{"compound": "Sr2PdPt4Sb3", "space_group": "P-4m2", "method": "r2SCAN", "density of states at the Fermi energy [per eV per atom]": 0.50}
{"compound": "Li₅Au₆Sn", "space_group": "Immm", "method": "r2SCAN", "interband imaginary permittivity ε″ at 0.5 eV": 112, "interband imaginary permittivity ε″ at 0.75 eV": 60, "interband imaginary permittivity ε″ at 1 eV": 47, "interband imaginary permittivity ε″ at 1.25 eV": 46, "interband imaginary permittivity ε″ at 1.5 eV": 33, "interband imaginary permittivity ε″ at 2 eV": 19}
{"compound": "RbUOSe₂", "space_group": "P2₁/m", "method": "r2SCAN+rVV10", "Bader volume averaged over Rb sites [Å3]": 28.2, "Bader volume averaged over U sites [Å3]": 19.4, "Bader volume averaged over O sites [Å3]": 18.4, "Bader volume averaged over Se sites [Å3]": 38.9}
{"compound": "LiDyS₂", "space_group": "R-3m", "method": "r2SCAN", "electron DOS effective mass [m_e]": 1.2, "CB effective density of states at 300 K [per cm³]": 3.2e+19, "E_CB2 − E_CB1 [eV]": 3.10, "hole effective mass mp* [m_e]": 0.96, "valence band DOS mass [m_e]": 2.7, "Nv at 300 K [per cm³]": 1.1e+20}
{"compound": "Mg₅AgAl", "space_group": "C2/c", "method": "r2SCAN", "volume-normalized absorption cross section of a small nanosphere in water (400–700 nm) [μm²/μm³]": 6.8, "volume-normalized absorption cross section of a small nanosphere in water (700–1350 nm) [μm²/μm³]": 1.7}
{"compound": "Hf₄Pd₁₅Al", "space_group": "P4/mmm", "method": "r2SCAN", "Fermi-level density of states g(EF) in the presence of SOC [per eV per atom]": 0.09}
{"compound": "BaPd₂As", "space_group": "I4₁/amd", "method": "r2SCAN+rVV10", "remark": "metallic, and in good metals electrons carry most of the heat", "K/μ": 4.12, "longitudinal wave velocity [km/s]": 3.82, "speed of sound (transverse waves) [km/s]": 1.63, "average acoustic velocity [km/s]": 1.85, "Debye temperature TD [K]": 183, "κ_min [W m-1 K-1]": 0.44}
{"compound": "Ca₂LaPdPt₂Sn₃", "space_group": "Amm2", "method": "r2SCAN", "average volume per atom [A^3/atom]": 23}
{"compound": "Ni₂CoSi", "space_group": "P4/mmm", "method": "r2SCAN", "shear modulus [GPa]": 128, "tensile modulus [GPa]": 324, "Poisson's ratio ν": 0.27, "crystallographic density Dx [g/cm^3]": 8.13, "bulk modulus under hydrostatic loading [GPa]": 231, "universal elastic anisotropy index": 0.54}
{"compound": "KAuBr₂", "space_group": "R-3m", "method": "r2SCAN shifted to the HSE06 gap with spin–orbit coupling", "ordinary refractive index at 589 nm": 1.60, "nc(589 nm)": 1.85}
{"compound": "Cd(NO₃)₂·4H₂O", "space_group": "Fdd2", "method": "r2SCAN+rVV10", "elastic modulus c44 [GPa]": 15.4, "elastic modulus c55 [GPa]": 10.7, "elastic modulus c66 [GPa]": 11.6}
{"compound": "NaSF₅", "space_group": "Pnma", "method": "r2SCAN shifted to the HSE06 gap", "long-wavelength index of refraction": 1.47, "electronic dielectric constant": 2.17, "index of refraction at 589 nm": 1.49, "birefringence in the long-wavelength limit": 0.118, "birefringence value (Δn) at λ = 589 nm": 0.124, "Abbe number (νd)": 54}
{"compound": "Cd3BeS4", "space_group": "P-43m", "method": "r2SCAN with spin–orbit coupling", "spin-orbit-induced spin splitting in the valence band [meV]": 0.00, "spin-splitting parameter α of the valence band [eV Å]": 0.09, "conduction-band spin splitting [meV]": 0.00}
{"compound": "TiMnGa₂", "space_group": "P4/mmm", "method": "r2SCAN", "density of states at the Fermi energy [per eV per atom]": 0.52}
{"compound": "Zr₃Rh₂Pd", "space_group": "P4/mmm", "method": "r2SCAN", "dNN(Zr–Rh) [angstrom]": 2.82, "dNN(Zr–Pd) [angstrom]": 2.90}
{"compound": "ordered PtSn₀.₅Ge₀.₅", "space_group": "Pmmn", "method": "r2SCAN", "enthalpy of formation [eV atom⁻¹]": -0.5}
{"compound": "CrP2O7", "space_group": "C2", "method": "r2SCAN+U", "bare plasma frequency ωpl [eV]": 0.47, "√⟨v_F²⟩ [×10⁵ m/s]": 1.15, "resistivity–mean free path product (ρλ) [×10⁻¹⁶ Ω m²]": 268, "minimum unscreened plasma frequency [eV]": 0.44, "largest principal plasma frequency [eV]": 0.51, "resistivity–mean free path product along the best axis [×10⁻¹⁶ Ω m²]": 231}
{"compound": "HfTaGa", "space_group": "Fmmm", "method": "r2SCAN", "remark": "metallic, and in good metals electrons carry most of the heat", "carrier thermal conductivity at 300 K according to the Wiedemann–Franz law [W m-1 K-1]": 27, "K/μ": 1.48, "longitudinal wave velocity [km/s]": 4.86, "speed of sound (transverse waves) [km/s]": 2.90, "average acoustic velocity [km/s]": 3.21, "Debye temperature TD [K]": 365, "κ_min [W m-1 K-1]": 0.87}
{"compound": "V₃O₃(PO₄)₂", "space_group": "P2₁/c", "method": "r2SCAN+U", "Bader volume averaged over V sites [Å3]": 7.6, "Bader volume averaged over P sites [Å3]": 2.8, "Bader volume averaged over O sites [Å3]": 15.3}
{"compound": "Cs3Cu2I5", "space_group": "Pnma", "method": "HSE06", "calculated VBM–CBM gap [eV]": 3.9, "measured": "band gap = 3.8 eV (single crystal)"}
{"compound": "Bi3InTa4O16", "space_group": "P1", "method": "r2SCAN", "shear modulus [GPa]": 62.7, "tensile modulus [GPa]": 161, "Poisson's ratio ν": 0.29, "crystallographic density Dx [g/cm^3]": 9.06, "bulk modulus under hydrostatic loading [GPa]": 125, "universal elastic anisotropy index": 0.35}
{"compound": "Nb₅Ge₂Sb", "space_group": "I4/mcm", "method": "r2SCAN", "dNN(Nb–Ge) [angstrom]": 2.64, "dNN(Nb–Sb) [angstrom]": 2.85}
{"compound": "MgZnHfO₄", "space_group": "Imma", "method": "r2SCAN shifted to the HSE06 gap", "refractive index na at 589 nm": 1.87, "index of refraction along b at a wavelength of 589 nm": 1.94, "nc(589 nm)": 1.95}
{"compound": "Cr2CoRu", "space_group": "Pmmm", "method": "r2SCAN", "real relative permittivity (n² − k²) at 633 nm": 4.4, "imaginary part of the relative permittivity at 633 nm": 33}